Calculated properties

formula & space group & method & formation enthalpy [eV/atom] \\
\hline
β-iron tetraphosphide & - & r2SCAN & -0.4 \\
La2BeAl2O7 & P-421m & HSE06 & -3.3 \\
holmium tantalum boride HoTaB4 & P6/mmm & r2SCAN & -0.8 \\
ScHf3C4 & Pm-3m & PBEsol & -0.8 \\